Computed values

Within HSE06, anti-CdI2-type Ti2O (space group P-3m1) (+2% uniaxial strain along [1-100]) is found to have a D(E) averaged from about 0.2 eV below to about 0.2 eV above E_F of 0.249 states/eV per atom, a Fermi velocity averaged over the Fermi surface of 5.251 10⁵ m/s, an energy difference ΔE with respect to the unstrained lattice of 4.495 meV atom⁻¹ and a tension-positive uniaxial stress of 6.003 GPa.

Within PBE0, Ge3Hf3N8 (space group R-3m) (under biaxial strain of +3% in the (11-20) plane, other dimensions fixed) is found to have a computed E_gap of 3.02 eV.

Ga2AlP3 (space group I-4m2) (+0.75% biaxial strain in the (001) plane) was studied in r2SCAN, where its lowest zone-center optical phonon frequency (negative if imaginary) equals 100.6 cm⁻¹, its κ_l,avg (300 K) equals 46.75 W/(m K), its lattice thermal conductivity κ_⊥ (normal to c) at 300 K equals 50.98 W/(m K) and its lattice thermal conductivity (κ_xx + κ_yy + κ_zz)/3 at 300 K with one isotope per element equals 48.31 W/(m K).

Within HSE06, Au2Br5I3Tl2 (space group P1) (under biaxial strain of +3% in the (001) plane, other dimensions fixed) is found to have a computed E_g^dir of 1.416 eV.

Within HSE06, In2NiPd (space group P4/mmm) (shear strain of +4.5% between the [001] and [100] directions) is found to have a computed E_gap of 0.00 eV.

Within r2SCAN, MgZn2S3 (space group I-4m2) (at 2 GPa) is found to have a V/N of 20.0 Å³/atom.

Within MACE-MPA-0+D3(BJ) (machine-learned potential), calcium metaplumbate (space group C2/m) is found to have a Hill-averaged shear modulus G_H of 33.38 GPa, a Young's modulus (Voigt–Reuss–Hill average) of 89.85 GPa, a Poisson's ratio (Hill) of 0.346, a polycrystalline longitudinal elastic wave velocity v_l of 4.713 km/s, a polycrystalline shear wave velocity of 2.288 km/s and an elastic-constant Debye temperature T_D of 307.8 K.

Within HSE06, IrLa (space group R-3m) (in the LaCo lattice) is found to have a D(E) averaged from about 0.2 eV below to about 0.2 eV above E_F of 0.450 states/eV per atom and a Fermi velocity averaged over the Fermi surface of 3.569 10⁵ m/s.

Ga2LaN5Sc2 (space group R-3m) was studied in PBEsol (remark: doubtful), where its ⟨ε_∞⟩ equals 11.01 and its orientationally averaged refractive index in the long-wavelength limit equals 3.317.

CdS2Se2Zn3 (space group Cm) was studied in vdW-DF2, where its computed E_gap equals 0.72 eV.

Hf3PtSe8 (space group P-3m1) (-0.8% biaxial strain parallel to (0001)) was studied in r2SCAN+D3(BJ), where its lowest zone-center optical phonon frequency (negative if imaginary) equals 15.30 cm⁻¹.

PtS6SnZr (space group P3m1) (shear strain of +2.25% between the [1-100] and [0001] directions) was studied in r2SCAN+D3(BJ), where its energy difference ΔE with respect to the unstrained lattice equals 0.385 meV atom⁻¹ and its shear component of the stress tensor equals 0.248 GPa.

Within HSE06, CoLaNiP2 (space group I-4m2) (+1% biaxial strain parallel to (001)) is found to have a computed E_gap of 0.00 eV.

MnPbF6 (space group P-1) (on the lattice of MnSnF6) was studied in vdW-DF2, where its magnetic moment equals 0.00 μB/atom.

Within r2SCAN, InBiO4 (space group C2/c) is found to have an average distance from the In site to its 8 nearest neighbors of 2.367 Å.

CdHgMg2Te4 (space group P3m1) (-2% biaxial strain parallel to (0001)) was studied in DD-r2SCANH, where its computed E_gap equals 1.55 eV.